First-principles data

- Na$_2$MnSiO$_4$ in Pc, #7: r2SCAN+U and HSE06 (remark: signs depend on the cell's orientation) d$_{31}$ -0.2 pC/N, d$_{32}$ 0.0 pC/N, d$_{33}$ 0.1 pC/N, d$_{35}$ 7.6 pC/N
- MgGa$_2$Te$_2$Se$_2$ in P1, #1: r2SCAN+rVV10 rms displacement of Mg along the a axis at 298 K 0.123 Å, square root of the b-axis mean-square displacement of Mg at 298 K 0.123 Å, u$_{rms}$ of Mg along c at 298 K 0.132 Å, rms displacement of Ga along the a axis at 298 K 0.118 Å, square root of the b-axis mean-square displacement of Ga at 298 K 0.118 Å, u$_{rms}$ of Ga along c at 298 K 0.111 Å
- rubidium platinum carbide (Rb$_2$PtC$_2$) in P-3m1, #164: r2SCAN + SOC (remark: The undoped crystal's own electrons and holes change the coefficient by 10 μV/K or more up to 10¹⁹ per cm³ at 900 K, and the second set's often at heavier doping and lower temperature too. Those values hang on the gap, and on giving electrons and holes the same relaxation time. r2SCAN usually makes a gap too narrow. HSE06 gives these bands a gap of 1.49 eV) intrinsic thermopower at 600 K -59 μV/K, intrinsic thermopower at 900 K -20 μV/K
- SrS2 in I4/mcm, at 300 K: DFT-r2SCAN phonon frequency below which 50% of the heat is carried for a grain size of 100 nm 84 1/cm, phonon frequency below which 90% of the heat is carried for a grain size of 100 nm 154 1/cm
- RhO(OH) in Pmn2$_1$, #31, 300 K: DFT-r2SCAN phonon frequency below which 50% of the heat is carried 132 1/cm, phonon frequency below which 90% of the heat is carried 215 1/cm
- Ba$_2$NdSbO$_6$ in R-3, #148: DFT-r2SCAN strongest infrared line wavenumber 598 1/cm, intensity of the strongest IR band 2139 km/mol, infrared intensity sum 8479 km/mol, maximum polar LO phonon wavenumber 697 1/cm
- MgCoSnO4 in Imma: r2SCAN+U average on-site force constant of Mg 173 N/m, average on-site force constant of Co 187 N/m, average on-site force constant of Sn 443 N/m, average on-site force constant of O 206 N/m
- CaLa4Cu6S10 in P-1, holes: r2SCAN + SOC thermopower at 900 K for a doping level of 1e+18 cm⁻³ 702 μV/K, thermopower at 900 K for a doping level of 1e+19 cm⁻³ 504 μV/K, thermopower at 900 K for a doping level of 1e+20 cm⁻³ 309 μV/K, thermopower at 900 K for a doping level of 1e+21 cm⁻³ 132 μV/K
- silver cobalt iridium fluoride (AgCoIrF$_6$) in P-31c, #163: r2SCAN+U rms vibrational amplitude of silver along a single axis at T = 0 K 0.046 Å, rms vibrational amplitude of cobalt along a single axis at T = 0 K 0.047 Å, rms vibrational amplitude of iridium along a single axis at T = 0 K 0.034 Å, rms vibrational amplitude of fluorine along a single axis at T = 0 K 0.066 Å
- silver mercury indium sulfide (AgHg$_2$InS$_4$) in Cm, #8: r2SCAN + SOC (remark: The undoped crystal's own electrons and holes change the coefficient by 10 μV/K or more up to 10¹⁹ per cm³ at 300 K, up to 10²⁰ at 600 K and up to 10²⁰ at 900 K, and the second set's often at heavier doping and lower temperature too. Those values, of which some even have their sign reversed, hang on the gap, and on giving electrons and holes the same relaxation time. r2SCAN usually makes a gap too narrow. HSE06 gives these bands a gap of 0.68 eV) intrinsic thermopower at 300 K -97 μV/K, intrinsic thermopower at 600 K -79 μV/K, intrinsic thermopower at 900 K -75 μV/K
- huntite-type YFe$_3$(BO$_3$)$_4$ in R32, #155: r2SCAN+U (remark: has imaginary modes) maximum imaginary frequency in the phonon spectrum (given as negative) -43 1/cm, maximum phonon frequency 1412 1/cm, maximum ω$_{LO}$(Γ) 1400 1/cm
- K$_2$C$_2$O$_4$·H$_2$O in C2/c, #15, negative charge carriers (e⁻): HSE06 + SOC (remark: The electrons are so heavy that they may hop rather than move in bands, which the calculation assumes) thermopower at 600 K for a doping level of 1e+18 cm⁻³ -774 μV/K, thermopower at 600 K for a doping level of 1e+19 cm⁻³ -576 μV/K, thermopower at 600 K for a doping level of 1e+20 cm⁻³ -377 μV/K, thermopower at 600 K for a doping level of 1e+21 cm⁻³ -173 μV/K
- intermetallic NdZn$_5$ in P6/mmm, #191: DFT-r2SCAN per cent change in a-axis length for a unit-cell volume change of 1 per cent 0.36, axial strain ε$_c$ (%) at a volume strain of 1% 0.28
- indium aluminum arsenide (In$_2$AlAs$_3$) in I-4m2, #119, free holes: HSE06 + SOC thermopower at 900 K for a doping level of 1e+18 cm⁻³ 623 μV/K, thermopower at 900 K for a doping level of 1e+19 cm⁻³ 430 μV/K, thermopower at 900 K for a doping level of 1e+20 cm⁻³ 246 μV/K, thermopower at 900 K for a doping level of 1e+21 cm⁻³ 107 μV/K
- CaGe$_2$F$_6$ in C2/c, #15: DFT-r2SCAN Fröhlich coupling constant α for electrons 9.50, hole Fröhlich parameter α$_h$ 10.4, average LO phonon energy 33 meV
- gold bromide (AuBr) in P4$_2$/ncm, #138, negative charge carriers (e⁻): HSE06 + SOC largest ratio of power factor to scattering time at 300 K with a thermopower of at least 100 μV/K in magnitude 14 ×10¹⁰ W/(m K² s)
- Na$_2$ZnGe$_2$S$_6$ in Cc, #9, free holes: HSE06 + SOC maximum S²σ/τ at 300 K 4.2 ×10¹⁰ W/(m K² s), maximum S²σ/τ at 600 K 8.2 ×10¹⁰ W/(m K² s), maximum S²σ/τ at 900 K 9.7 ×10¹⁰ W/(m K² s)
- barium strontium magnesium antimonide (BaSrMgSb$_2$) in Cmc2$_1$, #36: r2SCAN+rVV10 rms displacement of Ba along the a axis at 298 K 0.111 Å, square root of the b-axis mean-square displacement of Ba at 298 K 0.108 Å, u$_{rms}$ of Ba along c at 298 K 0.163 Å, rms displacement of Sr along the a axis at 298 K 0.102 Å, square root of the b-axis mean-square displacement of Sr at 298 K 0.128 Å, u$_{rms}$ of Sr along c at 298 K 0.100 Å
- PtP$_2$O$_6$F$_2$ in P-3, #147, 300 K: r2SCAN+rVV10 median v$_g$ (heat carriers, lowest-κ direction) 1.1 km/s, median heat-carrier lifetime in the least thermally conductive direction 38 ps
- indium fluoride (InF$_2$) in C2/c, #15: DFT-r2SCAN average on-site force constant of In 184 N/m, average on-site force constant of F 95 N/m
- NaZnP in P4/nmm: DFT-r2SCAN average on-site force constant of Na 34 N/m, average on-site force constant of Zn 81 N/m, average on-site force constant of P 113 N/m
- HgAs$_2$O$_6$ in P-31m, #162, negative charge carriers (e⁻): HSE06 + SOC thermopower at 300 K for a doping level of 1e+18 cm⁻³ -313 μV/K, thermopower at 300 K for a doping level of 1e+19 cm⁻³ -136 μV/K, thermopower at 300 K for a doping level of 1e+20 cm⁻³ -35 μV/K
- ordered ZnTe$_{0.25}$Se$_{0.5}$S$_{0.25}$ in I-42m, #121, negative charge carriers (e⁻): r2SCAN + SOC thermopower at 300 K for a doping level of 1e+18 cm⁻³ -243 μV/K, thermopower at 300 K for a doping level of 1e+19 cm⁻³ -87 μV/K, thermopower at 300 K for a doping level of 1e+20 cm⁻³ -24 μV/K
- K$_2$ZrGe$_2$O$_7$ in C2/c, #15, 600 K: DFT-r2SCAN 3rd-order/2nd-order force ratio in percent for thermal displacements with classical statistics 23, four-phonon scattering as a percentage of all scattering of heat-carrying phonons 29, percentage of κ$_{lat}$ carried by phonon coherences 51
- GeNb2O6 in R3m: DFT-r2SCAN specific heat c$_v$ at 298 K 0.492 J/g·K
- LaGaTeO$_6$ in P-31c, #163, 600 K: DFT-r2SCAN phonon frequency below which 50% of the heat is carried for a grain size of 100 nm 76 1/cm, phonon frequency below which 90% of the heat is carried for a grain size of 100 nm 279 1/cm
- neodymium nickel phosphide (Nd$_2$Ni$_7$P$_4$) in Pmn2$_1$, #31: DFT-PBEsol a-axis plasma energy 2.2 eV, Drude plasma frequency along b 1.6 eV, ω$_p$ (E ∥ c) 2.1 eV
- ZnVO(PO$_4$) in C2/c, #15: r2SCAN+U average phonon frequency of the Zn atoms 150 1/cm, average phonon frequency of the V atoms 303 1/cm, average phonon frequency of the P atoms 634 1/cm, average phonon frequency of the O atoms 503 1/cm
- technetium phosphide (TcP$_3$) in Pnma, #62: DFT-r2SCAN slope of E$_g$(T) at 300 K from lattice expansion alone 0.01 meV/K, band gap shift due to zero-point lattice expansion 3 meV, lattice-expansion term of the band-gap renormalisation at 300 K 5 meV
- Th$_2$N$_2$Te in I4/mmm, #139, negative charge carriers (e⁻): r2SCAN + SOC maximum S²σ/τ at 300 K 19 ×10¹⁰ W/(m K² s), maximum S²σ/τ at 600 K 41 ×10¹⁰ W/(m K² s), maximum S²σ/τ at 900 K 58 ×10¹⁰ W/(m K² s)
- calcium gallium nitride (Ca$_3$Ga$_2$N$_4$) in C2/c, #15, negative charge carriers (e⁻): r2SCAN + SOC maximum S²σ/τ at 300 K 4.1 ×10¹⁰ W/(m K² s), maximum S²σ/τ at 600 K 14 ×10¹⁰ W/(m K² s), maximum S²σ/τ at 900 K 25 ×10¹⁰ W/(m K² s)
- Na$_4$SiO$_4$ in P-1, #2: DFT-r2SCAN average phonon frequency of the Na atoms 212 1/cm, average phonon frequency of the Si atoms 575 1/cm, average phonon frequency of the O atoms 442 1/cm